DFT results

Task: estimate the DFT (r2SCAN) result for a neutral Se vacancy in TlAsSe2 in P21/c.
Answer: M_tot(with vacancy) − M_tot(pristine) 0.00 μ_B

Q: What does DFT (r2SCAN) give for monoclinic Al4GeO8 in C2/m, monoclinic?
A: The bulk modulus is 193 GPa.

Task: estimate the DFT (r2SCAN) result for tetragonal Mn3Ni5 in P4/mmm, tetragonal.
Answer: density 8.28 g/cc, energy above the convex hull of competing phases 27 meV atom⁻¹, cohesive energy per atom 4.34 eV atom⁻¹ and density of states at the Fermi level 0.42 per eV per atom

Task: estimate the hybrid DFT (HSE06) result for IrBe4Al in F-43m.
Answer: computed smallest valence-to-conduction band separation at the same k-point 1.43 eV and computed band-gap energy (incl. SOC) 1.05 eV